Simulation summary

[rev-vdW-DF2//r2SCAN+rVV10] amorphous SiO2 with 4.1 OH per 100 Å² of surface, reaction O-H* + SiH2(NEt2)2 → O-SiH2(NEt2)* + HNEt2 (SiH2(NEt2)2 = bis(diethylamino)silane), 1.45 nm² cell (remark: r2SCAN+rVV10 missed its lab check on barriers; one patch of a glass that a learned potential made; the reference surface relaxed to a lower form; the slab has a lower form): transition-state energy relative to the adsorbed state = 0.25 eV, transition-state energy relative to the separated reactants = -0.86 eV
[r2SCAN+rVV10] otherwise hydrogen-terminated Si(110) surface, reaction Sb(CH3)3(g) → Sb(CH3)2* + CH3* (dissociative adsorption) at two bonded surface atoms (bare Si and bare Si), 1.25 nm² cell (remark: this method missed its lab check on barriers): forward reaction barrier from the adsorbed state = 1.63 eV, transition-state energy relative to the separated reactants = 0.29 eV, reverse activation barrier Ea(rev) = 2.97 eV